Calculated properties

thermal ALD of tungsten films on W(110) from W(CO)6, with O3 as the second reactant, doses: 10 Pa for 2 s then 100 Pa for 10 s, with 5 s purges
functional: a mean-field microkinetic model on rev-vdW-DF2 (worse than guessing on published processes)
remark: this model missed its lab check; the growth of metal is probably false, as such processes give oxides; the model has no sink for the precursor's carbon, so any that stays limits growth; saturation is unsure, as dense layers rebuild the surface; self-limited growth
net W loading per cycle at T = 400 °C: 2.4 atoms/nm²